bare monoclinic HfO2(-111), band of the symmetric C-H stretch of CH3 bonded to Si (3 modes per cell) at the reacting site after the step SiMe3(NMe2) → SiMe3* + NMe2*, 1.3 nm² cell by DFT-PBEsol (remark: such values missed their lab check in r2SCAN+rVV10; the product may have lower forms) → harmonic band position averaged over modes with intensities as weights 2944 cm^-1
amorphous 1:1:2 indium-gallium-zinc oxide, In atom (bonded to 6 O at 2.07 to 2.22 Å), defect-free, melt-quenched sample 6 by LAK on r2SCAN geometries (remark: such values missed their lab check, which had only other elements; a learned potential made the glass) → ¹¹⁵In quadrupole coupling C_Q (eQV_zz/h) 69 MHz
amorphous form of InGaZnO<sub>4</sub>, O atom (bonded to 2 In and 2 Zn; 3.81 Å from the defect) at interstitial H (charge +1; as a hydroxyl; nearest metals Zn at 2.2 Å, In at 2.5 Å, In at 2.6 Å, Ga at 2.6 Å and In at 2.7 Å) by DFT-r2SCAN (remark: such values missed their lab check; a learned potential made the glass) → nuclear quadrupole coupling constant C_Q of ¹⁷O -3.19 MHz, asymmetry parameter of the nuclear quadrupole interaction 0.03
ZnSe in F-43m, APB on (110), laterally shifted from the ideal geometry, under 2% biaxial tension in the fault plane, 30 Å between periodic faults by HSE06 on r2SCAN geometries (remark: not checked against measurements) → calculated BGN 1.009 eV, valence-band offset relative to the perfect crystal (positive when the edge is higher) 0.801 eV, ΔE<sub>c</sub> relative to the perfect crystal (positive = higher in energy) -0.208 eV, calculated band gap of the perfect crystal 2.164 eV
W(110) (clean surface), (cyclopentadienyl)tris(dimethylamido)hafnium adsorbed on a full inhibitor layer of benzotriazole (bound by benzotriazole → C6H5N3*; 2.0 per nm²), 1.48 nm² surface unit cell by r2SCAN+rVV10 (remark: the adsorbed precursor has a lower state, perhaps behind a barrier) → shortest nitrogen–hydrogen distance, from the molecule to an inhibitor 2.35 Å, height of the precursor Hf atom above the topmost heavy atom of the undisturbed layer 2.0 Å, net Bader charge of the adsorbed molecule 0.02 e
2H-MoTe<sub>2</sub>, As substitutional on Te by DFT-HSE06 (remark: may be too deep; not checked against measurements) → acceptor level (0/1−) above E<sub>v</sub> 0.27 eV, acceptor level (0/1−) below E<sub>c</sub> 0.94 eV
Zr in P6<sub>3</sub>/mmc, Se substituting for Zr at the I2 intrinsic stacking fault on (0001) by DFT-r2SCAN (remark: this method missed its lab check) → Δγ per 1% of sites (dilute random solution estimate) -30.3 mJ/m²
bare Mo(110) slab, Ga atom (bonded to 4 Mo of the surface) of reacted GaCl3 (split into Ga (on Mo) and 3 × Cl (on Mo)), surface coverage 0.89 nm⁻² by RPBE ΔSCF on r2SCAN+rVV10 geometries (remark: its lab check passed, but had no case like this; its calibration, in a metal, may not carry over; other products may be lower) → Ga 2p3/2 core-level binding energy relative to E<sub>F</sub> (calibrated against one experimental peak) 1115.64 eV
monoclinic ZrO2 in P21/c, interstitial F, net spin 1 μB at charge 0 and 0 μB at charge -1, in a metastable form at charge -1 by HISS + one-dimensional multiphonon theory with HSE06 coupling (remark: such values missed their lab check badly, and real capture can be far faster) → σ<sub>n</sub> (direct multiphonon, 300 K, q = 0) 4.1e-21 cm²
amorphous 2:1:3 indium-gallium-zinc oxide, O atom (neighbours Ga at 1.80 Å (which has 4 O), In at 2.15 Å (5 O), In at 2.19 Å (5 O); 2.53 Å from the defect) at an O vacancy holding one H (charge +1; as H on metal; the missing O was bonded to 1 In, 2 Ga and 1 Zn; nearest metals Ga at 1.8 Å, Zn at 2.0 Å, Ga at 2.3 Å, In at 2.6 Å and In at 3.3 Å) by LAK on r2SCAN geometries (remark: such values missed their lab check; a learned potential made the glass) → nuclear quadrupole coupling constant C_Q of ¹⁷O 5.25 MHz, asymmetry parameter of the nuclear quadrupole interaction 0.49
polar orthorhombic ZrO<sub>2</sub> with Ti substituting for 6.25% of the cations, ε = +1% (biaxial), (111) film, Zr<sub>30</sub>Ti<sub>2</sub>O<sub>64</sub> SQS supercell, uniform P reversal along the tetragonal-mediated path by r2SCAN+rVV10 (remark: not checked against measurements) → polarisation switching barrier 37.7 meV per formula unit, reaction energy of polarization switching, E<sub>final</sub> − E<sub>initial</sub>, without dopant rearrangement 5.4 meV per formula unit, ½ΔP on switching, c-axis component 48.9 μC/cm2, out-of-plane spontaneous polarisation 28.3 μC/cm2
isolated Ge⁰–Hg⁰ atom pair, lowest state found, referenced to the free atoms by scalar-relativistic Hartree-Fock (remark: not checked against measurements) → interaction energy at a separation of 0.35 Å 8840.9 eV, interaction energy at a separation of 0.4 Å 6078.4 eV, interaction energy at a separation of 0.45 Å 4298.6 eV, interaction energy at a separation of 0.5 Å 3076.0 eV, interaction energy at a separation of 0.6 Å 1617.0 eV, interaction energy at a separation of 0.7 Å 912.7 eV